Calculated properties

TaFe<sub>4</sub>Al<sub>3</sub> (space group P4/mmm, tetragonal), Va<sub>Al</sub><sup>0</sup> center (next to 5 Al, 8 Fe and 1 Ta), 32-atom simulation cell / r²SCAN (remark: doubtful) / largest single-site spin moment (m<sub>max</sub>) 2.660 μB
manganese carbonate (001) (space group No. 13), 11.6 Å slab / r2SCAN+rVV10 (remark: not the ground state) / largest single-site spin moment (m<sub>max</sub>) 4.394 μB
CuSO<sub>4</sub> (space group P-42c, tetragonal), (101) face, 7.9 Å thick layer / HSEsol / largest single-site spin moment (m<sub>max</sub>) 0.731 μB
Na2HSI (space group P21/m), Cl substituting for S, 1 in 8 / r²SCAN (remark: doubtful: two programs disagree under PBEsol) / largest single-site spin moment (m<sub>max</sub>) 0.613 μB
CaPuO<sub>4</sub> (space group R-3m, rhombohedral), (11-20) face, 5.8 Å thick layer / HSE06 / largest single-site spin moment (m<sub>max</sub>) 2.763 μB
Mg<sub>2</sub>Y<sub>3</sub>CrS<sub>8</sub> (space group R-3m, rhombohedral) / PBEsol / largest single-site spin moment (m<sub>max</sub>) 2.805 μB
1T-HfS<sub>2</sub>, Li<sub>Hf</sub> center, 1 of 9 replaced / LDA / largest single-site spin moment (m<sub>max</sub>) 0.077 μB
Li<sub>2</sub>MnBr<sub>5</sub> (space group Cm, monoclinic) / PBEsol / largest single-site spin moment (m<sub>max</sub>) 3.605 μB
Rb<sub>2</sub>VSe<sub>5</sub> (space group C2, monoclinic), (001) face, 4.9 Å thick layer / HISS (remark: not the ground state) / largest single-site spin moment (m<sub>max</sub>) 1.225 μB
W<sub>2</sub>TiVO<sub>8</sub> (space group Pmm2, orthorhombic), Va<sub>W</sub><sup>0</sup> center (site 2 of 2), 24-atom simulation cell / r²SCAN / largest single-site spin moment (m<sub>max</sub>) 0.758 μB
S4O15I2 (space group P1), Se substituting for I (site 1 of 2), 16.7% Se / r2SCAN+D3(BJ) (remark: doubtful: two programs disagree under rVV10) / largest single-site spin moment (m<sub>max</sub>) 0.263 μB
Ca3Gd4O9 (space group R3) / r²SCAN / largest single-site spin moment (m<sub>max</sub>) 6.907 μB
BaRuO<sub>4</sub> (space group I4<sub>1</sub>/a, tetragonal) / LAK (remark: not the ground state) / largest single-site spin moment (m<sub>max</sub>) 1.093 μB
Pb2RuBiO6 (space group P21/c), (001) surface, 16.6 Å film / r2SCAN+rVV10 (remark: not the ground state) / largest single-site spin moment (m<sub>max</sub>) 1.614 μB
β-MgMoO4 (space group C2/m), Cu substituting for Mo (site 1 of 2), 1 in 4 / r²SCAN (remark: doubtful: two programs disagree under PBEsol) / largest single-site spin moment (m<sub>max</sub>) 0.882 μB
Ba3UFeSe6 (space group R-3c) / HISS (remark: not the ground state) / largest single-site spin moment (m<sub>max</sub>) 3.546 μB